crystal & system & theory & remark & ground-state partial charge on W from Bader analysis [e] & Bader charge of W with the core hole (hole charge included) [e] & range (max − min) of W 4f7/2 shifts over like atoms in the initial-state approximation [eV] \\
\hline
bare W(110) surface & surface W atom (bonded to H and 10 W, and to Si of the adsorbate; level with the adsorbate-free surface's top heavy atom; one of 2 alike) beside the adsorbed product of the step SiH2* → SiH* + H* (earlier: SiH4 dissociates at its bond to H, then the fragment gives H to the face), surface concentration Γ = 0.88 nm⁻² & r2SCAN on r2SCAN+rVV10 geometries & the product may have lower forms & 0.13 & -0.51 & 0.28 \\